First-principles data

1. 2H-WSe2 (space group P6_3/mmc), chlorine-hydrogen pair (Cl_Se–H_i), 2H polytype, at the measured lattice, charge 0, Cs symmetry, atom: the defect's H, with 1 W and 1 Cl as neighbours: r2SCAN bond angle W-H-Cl 160 degrees